Simulation summary

Task: estimate the rev-vdW-DF2 result for H2O2* → 2 OH* on O-precovered Ir(111) (9.7 O/nm²) (A = 1.03 nm²) (remark: a structure isn't fully relaxed; the layer rearranges into a higher form than its reference, and a lower one may exist; the search may have missed a lower arrangement of the layer).
Answer: O-O distance in the transition state (breaking bond) 1.87 Å, magnitude of the transition state's imaginary frequency (rigid slab) 157 cm-1, net Bader charge on the adsorbate in the transition state -0.26 e and zero-point correction to the forward barrier -0.07 eV